Mo(CH2CHCH2)Cp(CO)2 adsorbed on Mo(111)
functional: r²SCAN+rVV10//rev-vdW-DF2
remark: the same calculation in rev-vdW-DF2 missed its lab check on binding energies; some starts fell apart, so it may be short-lived
harmonic free energy of adsorption at 10 Pa (200 °C): -4.02 eV
harmonic free energy of adsorption at 10 Pa (300 °C): -3.68 eV
harmonic free energy of adsorption at 10 Pa (400 °C): -3.34 eV

Al(dmap)(CH3)2 adsorbed on Al-terminated Ni2Al3(10-11), dmap: 1-dimethylamino-2-propoxide
functional: optB88-vdW//rev-vdW-DF2
remark: the same calculation in rev-vdW-DF2 missed its lab check on binding energies
harmonic free energy of adsorption at 10 Pa (200 °C): -0.25 eV
harmonic free energy of adsorption at 10 Pa (300 °C): 0.03 eV
harmonic free energy of adsorption at 10 Pa (400 °C): 0.32 eV

cyclo-CH2CH2CH2CH2CH2 adsorbed on the Al/Ru-terminated RuAl(110) surface
functional: r²SCAN+rVV10//rev-vdW-DF2
remark: the same calculation in rev-vdW-DF2 missed its lab check on binding energies; the slab's lower magnetic state isn't used
harmonic free energy of adsorption at 10 Pa (200 °C): 0.37 eV
harmonic free energy of adsorption at 10 Pa (300 °C): 0.62 eV
harmonic free energy of adsorption at 10 Pa (400 °C): 0.86 eV

C2H4 adsorbed on Si-terminated HfSi(210) (axes b < c < a)
functional: rev-vdW-DF2
remark: this method missed its lab check on binding energies
harmonic free energy of adsorption at 10 Pa (200 °C): 0.28 eV
harmonic free energy of adsorption at 10 Pa (300 °C): 0.50 eV
harmonic free energy of adsorption at 10 Pa (400 °C): 0.72 eV